Crystal  Space group  Case  Theory  Remark  Surface energy per unit area [J m-2]
ScAuSi(112̄0) surface  P6̄m2, no. 187  film thickness 4.2 Å  DFT (PBEsol)  -  1.6
LuBiO₄(001) surface  P2/c, no. 13  film thickness 5.4 Å  DFT (r2SCAN)  doubtful: it includes the strain energy of another functional's geometry  1.1
Sc₅As₄Se(010) surface  Immm, no. 71  film thickness 10.8 Å  DFT (r2SCAN)  -  0.7
FePd₆Zn₅(100) surface  C2/m, no. 12  film thickness 13.0 Å  DFT (PBEsol)  -  1.4